DFT results

Calculations on hexagonal diamond silicon(0001) (9.5 Å film, hydrogen-capped) with HSE06@PBE yield a calculated E_g (direct) of 2.078 eV. Experimentally, bulk Si (diamond structure, Fd-3m) has a smallest direct gap of 3.35 eV (at Gamma point).
Calculations on a sheet of InGaSSe (R3m) (3 layers) with rev-vdW-DF2 yield a calculated E_g (direct) of 0.890 eV.